First-principles data

When an H atom (of a hydroxyl; nearest O at 0.977 and 1.79 Å; its O has In at 2.09 Å (which has 5 O), In at 2.15 Å (6 O)) at an O vacancy holding two H (charge +2; as one H on metal and a hydroxyl; the missing O was bonded to 1 In and 2 Ga; nearest metals Ga at 1.8 Å, In at 2.1 Å, Ga at 2.2 Å, In at 3.3 Å and Ga at 3.6 Å) in amorphous ternary oxide containing indium and gallium in a mole ratio of 1 to 2 is calculated with LAK on r2SCAN geometries (remark: such values missed their lab check, which had only other elements; a learned potential made the glass; the structure isn't a minimum in HSE06), the quadrupolar coupling C_Q(²H) is 0.250 MHz and the η (EFG) is 0.09.
We ran r2SCAN+rVV10 on a surface Mo atom (bonded to H, O and 10 Mo, and to S of the adsorbate; 1.1 Å below the adsorbate-free surface's top heavy atom) beside reacted HexSH (split into C6H13S (on Mo) and H (on Mo)) on Mo(110) surface with a 1/2 ML (2×1) oxygen overlayer in threefold sites (coverage 0.89 per nm²) (remark: other products may be lower) and found that its bond distance R(Mo–H) is 1.85 Å, its bond distance R(Mo–O) is 2.12 Å, its shortest Mo–Mo bond is 2.65 Å, its maximum Mo–Mo bond length is 3.25 Å and its Mo(surface)-S(adsorbate) bond distance is 2.45 Å.
We ran ωB97M-V//ωB97X-D3(BJ) on the SbCl4⁻ + Cl dissociation channel of isolated SbCl5⁻ (remark: not checked against measurements) and found that its E_diss at 0 K is 1.53 eV.
When the first transition state in the aqueous cleavage of the Si-F bond of Si(OH)3-F by water (helped by NH3) (3 further explicit waters, etchant at 1 mol/L, associative path; at this point: Si-O forms) is calculated with B3LYP-D4/C-PCM, the Si–F(leaving group) distance is 1.652 Å, the abs(ν_imag) is 135 cm^-1, the incipient Si–O bond length is 2.208 Å and the angle θ between the incipient bond and the bond to the leaving group (LG) is 177 degrees.
When an O atom (bonded to 2 In and 1 Ga; 3.50 Å from the defect) at interstitial H (charge +1; as a hydroxyl; nearest metals Ga at 2.4 Å, Ga at 2.6 Å, Zn at 2.6 Å, Zn at 2.9 Å and Ga at 3.0 Å) in reduced-density amorphous InGaZnO4 (ρ = 5.53 g cm⁻³) is calculated with LAK on r2SCAN geometries (remark: such values missed their lab check; a learned potential made the glass), the oxygen-17 quadrupolar coupling C_Q is 5.09 MHz.
When the reaction [C5H6O2]H* + Hf(NMe2)4 → [C5H6O2]Hf(NMe2)3* + HNMe2 (Hf(NMe2)4 = tetrakis(dimethylamido)hafnium) at a full inhibitor layer of acetylacetone (enol) (bound by Hacac → C5H7O2* + ½ H2; 2.5 per nm²), less one molecule per cell, on Ru (0001), bare (1.57 nm² cell) is calculated with optB88-vdW//r2SCAN+rVV10 (remark: not checked against measurements; the separated products may be too high), the reaction energy from the separated reactants to the separated products is -1.58 eV.
When Cd-substituted wurtzite ZnO (41.7% cation-site substitution) (stress-free, one quasi-random Zn28Cd20O48 cell, lowest unconstrained path found for polarization reversal in 48 formula units) is calculated with HSE06 on r2SCAN+rVV10 geometries, the theoretical bandgap energy (at the transition state) is 1.77 eV.
When SiCl3CH3* on Cu(111) is calculated with r2SCAN+rVV10//rev-vdW-DF2 (remark: the same calculation in rev-vdW-DF2 missed its lab check on binding energies), the adsorption free energy in the harmonic approximation at 200 °C and 10 Pa is 0.66 eV, the adsorption free energy in the harmonic approximation at 300 °C and 10 Pa is 0.89 eV and the adsorption free energy in the harmonic approximation at 400 °C and 10 Pa is 1.13 eV.
We ran transition-state theory on r2SCAN+rVV10 on the reaction O-H* + HfCp(OMe)3 → O-Hf(C5H5)(OMe)2* + MeOH (HfCp(OMe)3 = (cyclopentadienyl)trimethoxohafnium) on amorphous Ta2O5 with 4.7 OH per nm² (1.27 nm² cell, gas at 10 Pa) (remark: this method missed its lab check on sticking probabilities; includes a rearrangement of the surface; one patch of a glass that a learned potential made; the slab has a lower form; with estimated vibrations) and found that its Arrhenius activation energy of the surface reaction starting from the adsorbed state at 250 °C is 0.58 eV, its log10(ν / s⁻¹) of the reaction out of the adsorbed state at 250 °C is 14.2 and its lg(k/s⁻¹) for the reaction starting from the adsorbed state, 250 °C is 8.6.
When a C dangling bond (backed by three Si) with added F near the interface of nitrided SiO2 on the polar faces of 4H-SiC (1.0 Å into the 4H-SiC from interface 2, the C face, (000-1), of 4H-SiC against nitrided SiO2) is calculated with r2SCAN (remark: one site in one model; the site was built around H, so may be tight; a lower structure may be missing; not checked against measurements), the passivation reaction energy referenced to F2 molecules, with the Fermi level at midgap of 4H-SiC (negative = exothermic) is -2.82 eV and the passivation reaction energy (negative if exothermic) from HF, releasing 1/2 H2 (Fermi level at mid-gap of 4H-SiC) is 0.00 eV.
We ran HSE06 on r2SCAN geometries on an In atom (neighbours O at 2.07, 2.07, 2.08, 2.24 and 2.37 Å; nearest metal Zn at 3.10 Å; 3.65 Å from the defect) at an O vacancy (charge +1; the missing O was bonded to 2 In and 1 Zn; nearest metals In at 1.5 Å, In at 2.5 Å, Zn at 2.7 Å, Ga at 3.2 Å and In at 3.5 Å) in amorphous In-Ga-Zn-O (In:Ga:Zn = 3:1:1) (remark: a learned potential made the glass; this form is never the stable one in HSE06) and found that its s contribution to the local spin moment in the PAW sphere is 0.003 electrons, its l = 1 projected spin population in the atom's PAW augmentation sphere is 0.002 electrons and its on-site d spin population (PAW sphere) is 0.000 electrons.
When the etch step (*O)3Si(CH3) + HCl(g) → (*O)2SiCl(CH3) + *OH (HCl breaking the Si-O back bond) on amorphous SiO2 with a surface Si-CH3 density of 4.1 nm⁻² (at the Si that starts bonded to O at 1.62, O at 1.64, O at 1.67 and C at 1.85 Å, whose 1.62 Å bond breaks, 1.45 nm² cell) is calculated with HSE06-D3(BJ)//r2SCAN+rVV10 with a CCSD(T) cluster correction (remark: not checked against measurements; may include the release of crowding strain; one patch of a glass that a learned potential made; one site of one small amorphous model), the relative energy of the product (separated reactants = 0) is 0.71 eV.
We ran HSE06 (partly with r2SCAN force constants) + T-matrix and Boltzmann transport on the F(C) defect in diamond (C) (charge +1, no free-carrier scattering, 1e20 defects/cm³) (remark: the same calculation in r2SCAN missed its lab check on dopants that give free carriers; from a small supercell, whose images affect the defect strongly) and found that its ⟨τ_ph-def⁻¹⟩ at 4 THz is 0.82 ns⁻¹, its ⟨τ_ph-def⁻¹⟩ at 6 THz is 7.6 ns⁻¹, its ⟨τ_ph-def⁻¹⟩ at 8 THz is 230 ns⁻¹, its ⟨τ_ph-def⁻¹⟩ at 12 THz is 100 ns⁻¹, its ⟨τ_ph-def⁻¹⟩ at 16 THz is 110 ns⁻¹ and its ⟨τ_ph-def⁻¹⟩ at 24 THz is 110 ns⁻¹.
When a Si atom (bonded to 3 O at 1.62 to 1.67 Å and 1 Si at 2.49 Å; 1.3 Å from the defect's centre; 2.9 Å into the amorphous SiO2 from the electrode's outer plane) at an O vacancy (3.8 Å into the amorphous SiO2 from the electrode's outer plane) in a stack of amorphous SiO2 between Ru(0001) electrodes with 1.1 more O per nm² is calculated with LAK ΔSCF on r2SCAN geometries (remark: atoms' shifts narrowly missed their lab check; one small model of the interface; the shift's zero is unsure by a few tenths of an eV; the frozen core made Si's shifts 12% too large in test molecules), the Si 2p binding energy minus its average over sites 3 to 5.5 Å from the metal in amorphous SiO2 without the defect is -2.19 eV.
We ran PBE0-D3(BJ) on r2SCAN+rVV10 geometries on the reaction Si-F + H2 → Si-H + HF of one molecule with one Si-F bond in FSG (SiOF) with 7 at.% F (modeled as Si36F8O68) (at one 1.59 Å bond picked for a low transition state, with the attacked Si bonded to F at 1.59, O at 1.60, O at 1.60 and O at 1.62 Å, and the leaving F to 1 Si) (remark: the same calculation in r2SCAN+rVV10 missed its lab check on reaction energies; the glass is a bond-switching model) and found that its reaction energy ΔE (from the isolated molecule and bare glass, byproduct released as gas, negative if favorable) is 1.27 eV.
We ran scalar-relativistic MP2 on a single gas-phase pair of neutral Zr and Ru atoms (lowest electronic state found, relative to the separate atoms) (remark: not checked against measurements; far from CCSD(T), as second order isn't enough) and found that its interatomic potential at 1.8 Å is -8.758 eV and its interatomic potential at 2 Å is -9.536 eV.
When SiI2N(C(CH3)(NCH(CH3)2))(CH(CH3)2)* dissociation to I* + SiIN(C(CH3)(NCH(CH3)2))(CH(CH3)2)* over the nickel-terminated (100) facet of δ-Ni2Si (lattice constants b < a < c) is calculated with harmonic transition-state theory on RPBE//rev-vdW-DF2, the log10 of the rate constant of the forward reaction in s⁻¹ at 200 °C is 9.7, the log10 of the rate constant of the forward reaction in s⁻¹ at 300 °C is 10.1, the log10 of the rate constant of the forward reaction in s⁻¹ at 400 °C is 10.5 and the log10 of the reverse rate constant in s⁻¹ at 300 °C, per site at unit coverages is -1.5.
We ran r2SCAN+rVV10 on the N2/Si(100) adsorption system, bare p(2×2) substrate with buckled dimers (coverage 0.85 per nm², intact) and found that its energy cost of deforming the surface to its adsorbed geometry is 0.10 eV, its adsorbate deformation energy is 0.01 eV, its interaction energy (E_int) of the distorted fragments, adsorbate and surface is -0.33 eV, its E_ads,nl (nonlocal dispersion part of the adsorption energy) is -0.11 eV, its ZPE change on adsorption is 0.05 eV and its highest harmonic vibrational frequency of the adsorbate is 2229 cm^-1.
We ran transition-state theory on HSE06-D3(BJ)//r2SCAN+rVV10 on HfCl4 adsorbed on a full inhibitor layer of acetylacetone (enol) (bound by Hacac + OH* → C5H7O2* + H2O; 3.0 per nm²), less one molecule per cell, on hydroxylated m-ZrO2(-111) slab carrying 4.5 bridging OH per nm² (1.33 nm² cell) (remark: not checked against measurements; the reference layer relaxed to a lower form; with estimated vibrations) and found that its Arrhenius activation energy E_a,des for desorption of the intact molecule, T = 250 °C is 2.20 eV, its log10 of the rate constant for non-dissociative desorption in s⁻¹ at 150 °C is -9.0, its log10 of the rate constant for non-dissociative desorption in s⁻¹ at 250 °C is -4.0 and its log10 of the rate constant for non-dissociative desorption in s⁻¹ at 350 °C is -0.6.
We ran optB88-vdW//rev-vdW-DF2 on the reaction CoCp(CO)2* + H* → Co(CO)2* + CpH* on Co/Si-terminated CoSi(100) (remark: the same calculation in rev-vdW-DF2 missed its lab check; only an estimate, as no saddle converged) and found that its E_TS − E_IS, with the reactants adsorbed separately as the initial state is 1.22 eV.
We ran HSE06 on wurtzite GaN with Sr on 8.33% of the cation sites and Si on 8.33% of the cation sites (stress-free, one quasi-random Ga40Sr4Si4N48 cell, single domain) (remark: the same calculation in r2SCAN+rVV10 missed its lab check) and found that its piezoelectric charge coefficient (d33) is 3.4 pm/V, its piezoelectric charge coefficient (d31) is -1.5 pm/V, its piezoelectric charge coefficient (d15) is -3.9 pm/V and its effective d33,f of a film clamped by its substrate, along c is 2.44 pm/V.
When a surface Ta atom (bonded to 5 N, and to N of the adsorbate; 0.6 Å below the adsorbate-free surface's top heavy atom) beside reacted N2O (split into N2 (on Ta) and O (on Ta)) on distorted, bare (100) slab of cubic TaN (coverage 0.65 per nm²) is calculated with RPBE ΔSCF on r2SCAN+rVV10 geometries (remark: its lab check passed, but had no case like this; the thin slab distorts; the surface is metastable, as it has a lower form; the slab is probably too thin, so it may be 0.4 eV off; its calibration, in a metal, may not carry over; other products may be lower), the binding energy of the Ta 4f7/2 photoemission line (zero at the Fermi level, calibrated using one measured line) is 23.69 eV.
When the reaction Hf(NEtMe)4 → HfC12H32N4(H)* (in which the surface's O-H bond parts, with what it took from the surface in brackets; Hf(NEtMe)4 = tetrakis(ethylmethylamido)hafnium) at a full inhibitor layer of aniline (bound by aniline + OH* → C6H6N* + H2O; 4.2 per nm²), less one molecule per cell, on OH-terminated amorphous HfO2 (6.7 OH nm⁻²) (1.19 nm² cell) is calculated with ωB97M-V//r2SCAN+rVV10 (remark: not checked against measurements; crowded by its periodic images; one patch of a glass that a learned potential made), the ΔE‡ (from the adsorbed state) is 0.25 eV.
When Ni2CaGe2 (I4/mmm, No. 139) is calculated with TASK (remark: not checked against measurements), the G/A (ballistic) across (001) is 0.614 ×10¹⁵ S/m², the G/A (ballistic) across (100) is 0.797 ×10¹⁵ S/m², the G/A (ballistic) across (110) is 0.773 ×10¹⁵ S/m², the G/A (ballistic) across (101) is 0.797 ×10¹⁵ S/m², the G/A (ballistic) across (111) is 0.781 ×10¹⁵ S/m² and the average Sharvin conductance per unit area over all plane orientations is 0.758 ×10¹⁵ S/m².